Crystal  Symmetry  System  Method  Remark  Result
substitutional Sc on the Ga site at the 180° domain wall lying in the (11-20) plane of wurtzite GaN  -  inversion boundary with armchair structure, defects carrying charge 0, one in each 114 Å² of the wall plane  LDA on r2SCAN+rVV10 geometries  not checked against measurements  trapping energy of the defect at the domain wall, positive if attractive 0.141 eV; magnitude of the defect energy difference between the two domains 0.000 eV
amorphous Ga-Zn oxide (Ga:Zn = 2:1)  -  Ga atom (bonded to 4 O; 3.47 Å from the defect) at an O vacancy holding one H (charge +1; as H on metal; the missing O was bonded to 3 Ga; nearest metals Ga at 1.6 Å, Ga at 2.2 Å, Ga at 2.7 Å, Zn at 3.2 Å and Ga at 3.5 Å)  DFT (r2SCAN)  not checked against measurements; a learned potential made the glass; without the cell's charged background, about 0.2 eV higher per unit of positive charge; with the core hole its sign may differ  Ga 1s binding energy shift without final-state effects, relative to the Ga average in the defect-free film 0.32 eV; initial-state Ga 1s core-level binding energy shift relative to the same atom in the defect-free structure 0.18 eV
alpha-PdCl2(110)  -  reaction PdBr* + Cl* + HBr(g) → PdBr2* + HCl(g) at a top Pd atom (originally bonded to 4 Cl), periodic surface cell, 1.55 nm² in area  RPBE//r2SCAN+rVV10  not checked against measurements  ΔE of ligand uptake -0.25 eV
hexagonal La2O3  P-3m1  Mn on La's site, charge 0, spin 2, about C1 symmetry, nucleus: La with 7 O at 2.36 to 2.75 Å, 4.03 Å from the atom with the most spin, mean of 2 alike  hybrid DFT (HSE06)  hardly checked against measurements for such a metal; the isotropic part lacks core polarization  A_iso(¹³⁹La) 2.47 MHz; ¹³⁹La dipolar hyperfine term A_dip (A∥ = A_iso + 2A_dip) 0.42 MHz
wurtzite GaN  P63mc  interstitial Ta, net spin 1 μB at charge +4 and 0 μB at charge +3, in a metastable form at charge +3  DD-r2SCAN  the same atoms are lower as another defect; an unsure charge correction; such barriers missed their lab check, and real ones can be far lower  classical e⁻ capture barrier (CCD curve crossing, q_initial = +4) 1.08 eV; Marcus-theory energy barrier to electron capture, initial charge +4 0.13 eV; classical hole capture barrier at charge +3 from the configuration coordinate diagram 0.00 eV; Marcus barrier height for hole trapping at the defect with charge +3 0.01 eV
adsorbate-free Ni(111) surface  -  ordered monolayer of the thiol C6H6S (R-SH → RS* + ½ H2, R = phenyl), surface density 4.81 molecules per nm², 2 in each cell  BEEF-vdW on rev-vdW-DF2 geometries  this kind of calculation missed its lab check; such changes were mostly too negative  work-function modification Δϕ due to the coating -1.73 eV
second transition state in the aqueous oxidation of the Si-H bond of Si-H at a corner of a ten-atom cage cut from silicon and capped with H, as on a (111) face (a cluster model of silicon) by ClO⁻  -  3 further explicit waters, etchant at 1 mol/L, multistep oxidation; at this point: H-O forms, Si-H breaks and O-Cl breaks  B3LYP-D4/C-PCM  -  d(Si–H) for the bond to the leaving group 1.562 Å; imaginary frequency (absolute value) 409 1/cm
one CH4 molecule on free-standing monolayer h-BN with a ten-atom hole (two fused rings) whose 8 rim atoms each carry one H  -  the relaxed defect's two sides differ, and one is called the upper  RPBE-D3(0) on r2SCAN+rVV10 geometries  r2SCAN+rVV10 missed its lab check on the few such cases measured  adsorption energy (in its physisorption well on the upper side on the way in, negative if bound) -0.215 eV
W substituting for Mo at the coincidence interface of tetragonal MoSi2(110) with Ti-terminated TiN(111)  -  1 solute per 0.71 nm², 4:9 surface unit cell match, twist angle 0.1°, TiN strain 0.9% and 0.6%  RPBE  the same calculation in r2SCAN missed its lab check; an idealized interface, with no sites tried inside the TiN; the conductor would break within itself first  Rice-Wang ΔW_sep per solute, solute retained on the cleaved MoSi2 surface (< 0 embrittling) 0.05 eV
AlN  -  Au_Al, μ_tot(q = 0) = 2 μB, μ_tot(q = -1) = 1 μB  DD-r2SCAN  from an extrapolated curve; such barriers missed their lab check, and real ones can be far lower  classical hole capture barrier at charge -1 from the configuration coordinate diagram 1.95 eV
monoclinic ZrO2  P21/c  Zn on Zr's site, charge -1, spin 1/2, about C1 symmetry, nucleus: Zr with 7 O at 2.08 to 2.20 Å, 2.08 Å from the atom with the most spin  DD-PBE0 on HSE06 geometries  this charge is never the stable one; the isotropic part lacks core polarization  Zr-91 spin-dipolar hyperfine constant A_dip (A∥ = A_iso + 2A_dip) -0.42 MHz
ordered Mg0.125Zn0.875Se  F-43m, No. 216  C_Se, ordered alloy, 16e site, 3Zn+1Mg neighbours, mean bond 2.47 Å, C at 0 eV and Se at -1.7 eV relative to their elemental phases, under the growth that favours the defect most  r2SCAN with HSE06 band edges  not checked against measurements  E_f(q = +2, EF = E_VBM) 4.03 eV; E_f(q = +1, EF = E_VBM) 4.19 eV; E_f(q = 0, EF = E_VBM) 4.62 eV; E_f(q = -1, EF = E_VBM) 4.99 eV; E_f(q = -2, EF = E_VBM) 6.87 eV; E_form (EF at midgap) 3.75 eV
interstitial O2 in amorphous Ga-Zn-O (Ga:Zn = 5:1)  -  void-adjacent site where it sits as triplet O2 in charge state 0, neither O bonded to a metal  HSE06 (relaxed in HSE06)  a learned potential made the glass; not checked against measurements, and a related check on crystals missed; one site in one model  effective correlation energy U 0.67 eV
rhombohedral LaAlO3  R-3c  Mg on Al's site, net spin 2 μB at charge +1 and 1 μB at charge 0  hybrid DFT (HSE06)  the carrier changes its orbital on the way; from an extrapolated curve; such barriers missed their lab check, and real ones can be far lower  classical hole capture barrier at charge 0 from the configuration coordinate diagram 0.15 eV; Marcus barrier height for hole trapping at the defect with charge 0 0.17 eV
Si_2O≡Si dangling bond near the Si(001)/HfSiO4 interface  -  0.6 Å into the Si from interface 2, the lower (001) face of Si against HfSiO4, total charge 0, reaction: Si-H + H2O → Si-OH + H2  RPBE  one path at one site in one model; not checked against measurements  forward barrier height 1.50 eV; reverse activation energy 1.47 eV; reaction energy ΔEr (EFS − EIS) 0.03 eV
MoP  P-6m2, No. 187  freestanding 1.13 nm thick membrane with (11-20) surface orientation, made, 7 layers of atoms, upper face decorated with ordered nitrogen adatoms (5.6 nm⁻²), J ∥ [0001], T = 300 K, decomposed by projected weight in spheres around the atoms  DFT (r2SCAN)  magnetic here, unlike the bulk, perhaps spuriously; functionals differ widely on its moments  fraction of the ballistic conductance carried by layer 6 from the top (Mo/P) 12.9 %; fraction of the ballistic conductance carried by layer 7 from the top (Mo/P) 18.0 %
β-Ga2O3 (010) surface without adsorbates  -  F atom (in C4F5; bonded to C; F-C 1.30 Å) of reacted hexafluorobutadiene (split into F (on Ga) and C4F5 (on Ga and O)), coverage = 0.73/nm2  r2SCAN on r2SCAN+rVV10 geometries  the surface is metastable, as it has a lower form; other products may be lower  ground-state Bader charge of F -0.63 e; final-state Bader charge of F, including the core-hole charge 0.06 e; adsorbate's uptake of Bader electrons in response to core ionisation (overstates the charge transfer) 0.40
bare NiSi(010), in the setting Pnma, whose b is the shortest axis  -  Cl atom (in Cl3Nb; bonded to Nb, and to Ni of the surface) of reacted NbCl5 (split into Cl3Nb (on Ni and Si), Cl (on Si) and Cl (on Ni and Si)), coverage 0.89 per nm²  r2SCAN on r2SCAN+rVV10 geometries  the thin slab distorts; the surface is metastable, as it has a lower form; other products may be lower  ground-state Bader charge of Cl -0.56 e; final-state Bader charge of Cl, including the core-hole charge -0.02 e; adsorbate's uptake of Bader electrons in response to core ionisation (overstates the charge transfer) 0.73
gaseous GaCl(NMe3)  -  name: chloro(trimethylamine)gallium  G0W0@ωB97X-D3(BJ)//ωB97X-D3(BJ)  not checked against measurements  binding energy of occupied level 2, counted from the highest, with levels of like energy grouped 10.1 eV; binding energy of occupied level 3, counted from the highest, with levels of like energy grouped 10.5 eV; binding energy of occupied level 4, counted from the highest, with levels of like energy grouped 10.6 eV; binding energy of occupied level 5, counted from the highest, with levels of like energy grouped 13.2 eV; binding energy of occupied level 6, counted from the highest, with levels of like energy grouped 13.6 eV; binding energy of occupied level 7, counted from the highest, with levels of like energy grouped 13.9 eV
amorphous In-Ga-Zn oxide (In:Ga:Zn = 2:1:3)  -  Zn atom (bonded to 4 O; 2.79 Å from the defect) at an O vacancy holding one H (charge -1; as H on metal; the missing O was bonded to 3 In and 1 Zn; nearest metals In at 2.0 Å, Zn at 2.4 Å, In at 2.4 Å, In at 2.5 Å and Zn at 2.9 Å)  LAK on r2SCAN geometries  such values missed their lab check; a learned potential made the glass; metals trap two of the electrons, and in HSE06 such forms are almost never as stable as charge +1; includes a lasting rearrangement of the glass  ⁶⁷Zn quadrupole coupling C_Q (eQV_zz/h) 24.4 MHz
MgO  -  Al_Mg–Sc_Mg complex, charge +1, spin 1/2, about C2v symmetry, nucleus: O with 6 Mg at 2.07 to 2.11 Å, 4.73 Å from the atom with the most spin, mean of 2 alike  hybrid DFT (HSE06)  -  isotropic ¹⁷O HFCC -4.96 MHz; A_dip(¹⁷O) (A∥ = A_iso + 2A_dip) -0.20 MHz; e²qQ/h for ¹⁷O 0.26 MHz; asymmetry parameter of the electric-field-gradient (EFG) tensor 0.07; site spin magnetisation (Voronoi-cell integration) 0.002 electrons; integrated s spin density inside the atomic PAW sphere 0.001 electrons
polar orthorhombic (Pca21) HfO2 with Ba on 6.25% of the cation sites and Nb on 12.5% of the cation sites  -  relaxed lattice parameters and positions (zero stress), one Hf26Nb4Ba2O64 SQS, no configurational averaging  DFT-PBEsol  -  mean static k value at fixed strain 26.6; clamped static relative permittivity along a (long axis) 23.9; strain-clamped static dielectric constant εbb 29.6; static dielectric constant along the polar c axis at fixed strain 26.2
hydroxylated w-ZnO(0001) with a bridging OH coverage of 5.6 nm⁻²  -  N atom (in C8H21N2Sn; bonded to 2 C and Sn, and to Zn of the surface; one of 2 alike) of the adsorbed product of the step O-H* + Sn(tBu)(NMe2)3 → O-Sn(tBu)(NMe2)2* + HNMe2, coverage = 0.92/nm2  r2SCAN+rVV10  the slab has an unscreened polarization field; the product may have lower forms  d(N–C) 1.46 Å; d(N–Sn) 2.20 Å; length of the N-Zn bond to the substrate 2.08 Å; z coordinate relative to the highest non-hydrogen atom of the slab without adsorbate 0.8 Å
La-substituted SrZrO3 perovskite (2 La replacing Sr, 1 Sr vacancy, 8-f.u. cell)  -  most stable of the arrangements considered, mechanically free, symmetry Pm  DFT (LDA)  not checked against measurements  theoretical E_gap 3.78 eV